DFT results

ZrSiC2 (P3m1), P3m1 order with 12% unlike pairs
functional: PBEsol
energy relative to the ordered P63mc structure: -92.66 meV per atom

WSeTe (P-3m1), P-3m1 order with 25% unlike pairs
functional: revTPSS
remark: doubtful: it includes the strain energy of another functional's geometry
energy relative to the ordered P63mc structure: 4.218 meV per atom

MgCdSe2 (P3m1), P3m1 order with 25% unlike pairs
functional: PBE
energy relative to the ordered P63mc structure: -1.300 meV per atom

SnSiC$_2$ (P3m1, no. 156), ordered, space group P3m1, 38% unlike pairs
functional: PBEsol+D3
remark: doubtful: it includes the strain energy of another functional's geometry
energy relative to the ordered P63mc structure: 8.917 meV per atom

TaSSe (P$\bar{6}$m2, no. 187)
functional: SevenNet-0 (machine-learned potential)
remark: doubtful: it includes the strain energy of another functional's geometry
energy relative to the ordered P63mc structure: -0.298 meV per atom

WSSe (P-6m2), P-6m2 order with 30% unlike pairs
functional: PBE+D3(BJ)
energy relative to the ordered P63mc structure: 6.380 meV per atom

TiCrAlC (P-3m1), P3m1 order with 17% unlike pairs
functional: LDA
remark: doubtful: it includes the strain energy of another functional's geometry
energy relative to the ordered P63mc structure: 37.24 meV per atom